Computed values

Calculations on SrCa₅Zn₄(110) (P4/mmm) (7.8 Å film) with hybrid DFT (HSE06) yield a computed energy gap of 0.00 eV.
With hybrid DFT (HSE06), we obtain for SrInN (P4/nmm) a computed energy gap of 0.00 eV.